{"compound": "Ta2VTe4", "space_group": "C2/m", "method": "r2SCAN", "max. atomic-sphere spin moment ms [μ_B]": 2.36}
{"compound": "IrNiFe2", "space_group": "I4/mmm", "method": "r2SCAN", "max. atomic-sphere spin moment ms [μ_B]": 3.14}
{"compound": "NiPbNa2F8", "space_group": "Cmmm", "method": "r2SCAN+U", "max. atomic-sphere spin moment ms [μ_B]": 1.72}
{"compound": "MnH10As4O16", "space_group": "P-1", "method": "r2SCAN+U+rVV10", "max. atomic-sphere spin moment ms [μ_B]": 4.24}
{"compound": "CoCu7", "space_group": "Fm-3m", "method": "r2SCAN", "max. atomic-sphere spin moment ms [μ_B]": 1.85}
{"compound": "ScCrPd6", "space_group": "P4/mmm", "method": "r2SCAN", "max. atomic-sphere spin moment ms [μ_B]": 3.48}
{"compound": "Nb2CoS4", "space_group": "Pnnm", "method": "r2SCAN", "max. atomic-sphere spin moment ms [μ_B]": 2.04, "ΔE (lowest non-altermagnetic order minus lowest altermagnetic order) [meV per magnetic atom]": -71}
{"compound": "MnVO5P", "space_group": "P-1", "method": "r2SCAN+U", "max. atomic-sphere spin moment ms [μ_B]": 4.07}
{"compound": "MnZnO2", "space_group": "I-42d", "method": "r2SCAN+U", "max. atomic-sphere spin moment ms [μ_B]": 4.01, "mean spin-splitting energy over the uppermost 1 eV of the occupied bands [eV]": 0.018, "splitting between spin-up and spin-down bands averaged over the bottom 1 eV of empty states [eV]": 0.00, "ΔE (lowest non-altermagnetic order minus lowest altermagnetic order) [meV per magnetic atom]": 22}
{"compound": "Al7Mn5Sc", "space_group": "Imm2", "method": "r2SCAN", "max. atomic-sphere spin moment ms [μ_B]": 3.35}
{"compound": "C10H8ClMnN3O2", "space_group": "P-1", "method": "r2SCAN+rVV10", "max. atomic-sphere spin moment ms [μ_B]": 4.06}
{"compound": "RhCo2Sc4", "space_group": "R-3m", "method": "r2SCAN", "max. atomic-sphere spin moment ms [μ_B]": 0.91}
{"compound": "VAgCs2Cl6", "space_group": "C2/m", "method": "r2SCAN+U+rVV10", "max. atomic-sphere spin moment ms [μ_B]": 1.77}
{"compound": "MnTa2B2", "space_group": "Immm", "method": "r2SCAN", "max. atomic-sphere spin moment ms [μ_B]": 2.02}
{"compound": "SrZnIrO5", "space_group": "C2/c", "method": "r2SCAN", "max. atomic-sphere spin moment ms [μ_B]": 1.03, "ΔE (lowest non-altermagnetic order minus lowest altermagnetic order) [meV per magnetic atom]": -24}
{"compound": "Zn3Y7", "space_group": "Amm2", "method": "r2SCAN", "max. atomic-sphere spin moment ms [μ_B]": 0.21}
{"compound": "V2S3", "space_group": "P-1", "method": "r2SCAN", "max. atomic-sphere spin moment ms [μ_B]": 1.75}
{"compound": "AgIrCl6", "space_group": "C2", "method": "r2SCAN+rVV10", "max. atomic-sphere spin moment ms [μ_B]": 0.47}
{"compound": "V2O3F3", "space_group": "P1", "method": "r2SCAN+U", "max. atomic-sphere spin moment ms [μ_B]": 0.66}
{"compound": "Ni2Sc3Y2", "space_group": "C2/m", "method": "r2SCAN", "max. atomic-sphere spin moment ms [μ_B]": 0.14}
{"compound": "Gd2HfO5", "space_group": "Pnma", "method": "r2SCAN", "max. atomic-sphere spin moment ms [μ_B]": 6.88, "ΔE (lowest non-altermagnetic order minus lowest altermagnetic order) [meV per magnetic atom]": -0.6}
{"compound": "La4Zn2In", "space_group": "R-3m", "method": "r2SCAN", "max. atomic-sphere spin moment ms [μ_B]": 0.18}
{"compound": "U2LaNa3Te6", "space_group": "C2/m", "method": "r2SCAN+rVV10", "max. atomic-sphere spin moment ms [μ_B]": 2.78}
{"compound": "NpNaF4", "space_group": "I4_1/amd", "method": "r2SCAN+U", "max. atomic-sphere spin moment ms [μ_B]": 3.52}
{"compound": "Fr3CoF6", "space_group": "P-1", "method": "r2SCAN+U", "max. atomic-sphere spin moment ms [μ_B]": 3.15}
{"compound": "VTl2Br4Cl2", "space_group": "C2/m", "method": "r2SCAN+U+rVV10", "max. atomic-sphere spin moment ms [μ_B]": 1.00}
{"compound": "InV6Sb", "space_group": "Pm-3", "method": "r2SCAN", "max. atomic-sphere spin moment ms [μ_B]": 1.50}
{"compound": "CuIr9Fe2", "space_group": "P4/mmm", "method": "r2SCAN", "max. atomic-sphere spin moment ms [μ_B]": 3.20}
{"compound": "EuCuGa3", "space_group": "I4mm", "method": "r2SCAN", "max. atomic-sphere spin moment ms [μ_B]": 6.76}
{"compound": "Hf2V3Fe", "space_group": "P63/mmc", "method": "r2SCAN", "max. atomic-sphere spin moment ms [μ_B]": 1.76, "ΔE (lowest non-altermagnetic order minus lowest altermagnetic order) [meV per magnetic atom]": -13}
{"compound": "Zr2Mn3Ru", "space_group": "P63/mmc", "method": "r2SCAN", "max. atomic-sphere spin moment ms [μ_B]": 3.20, "ΔE (lowest non-altermagnetic order minus lowest altermagnetic order) [meV per magnetic atom]": -24}
{"compound": "SnGd2I2", "space_group": "P-3m1", "method": "r2SCAN+rVV10", "max. atomic-sphere spin moment ms [μ_B]": 7.10}